## CuTa2O6 (space group P-1), (001) surface, 17.8 Å film
HSE12s results
remark: not the ground state
highest spin moment of any atom: 0.841 μB